compound  system  functional  remark  mean ICOHP of the intact back bonds to Si, Ti before the modification (surface Ti bonded to 1 S of the added atoms) [eV]  mean ICOHP of the intact back bonds to Si, Ti after the modification (surface Ti bonded to 1 S of the added atoms) [eV]
rearranged bare-surface C54-TiSi2(001) with 3.8 S atoms per nm² adsorbed  1.57 nm² surface cell  r2SCAN+rVV10  a rebuilt layer, which a real surface needn't reach; from a provisional projection  -1.87  -1.70